DFT results

r²SCAN+rVV10 with HSE06 band edges run on Sn2TeS3 (C2/m), manganese substituting for tin (Mn_Sn), atomic position 4i: 0.25, 0, 0.5 finished: number of unpaired electrons per defect of charge +3 = 4, number of unpaired electrons per defect of charge -1 = 2
r²SCAN+rVV10 with HSE06 band edges run on Ba6Te3SeS2 (C2/m), vacant barium site (Va_Ba), Wyckoff 8j, x = 0.25, y = 0.33, z = 0.73 finished: number of unpaired electrons per defect of charge +2 = 0.00, number of unpaired electrons per defect of charge -1 = 1, number of unpaired electrons per defect of charge -2 = 0.00